First-principles data

We ran WC on a sheet of Ge4SeS3 (remark: doubtful: it includes the strain energy of another functional's geometry) and found that its mixing enthalpy ΔH_mix with respect to GeSe and GeS in the same 2D structure is 7.067 meV/atom. We ran PBEsol on a 2D sheet of Ge4Se3S (remark: doubtful: it includes the strain energy of another functional's geometry) and found that its mixing enthalpy ΔH_mix with respect to GeSe and GeS in the same 2D structure is 3.663 meV/atom. We ran PBEsol on a 2D sheet of Ge2SeS and found that its mixing enthalpy ΔH_mix with respect to GeSe and GeS in the same 2D structure is 5.975 meV/atom.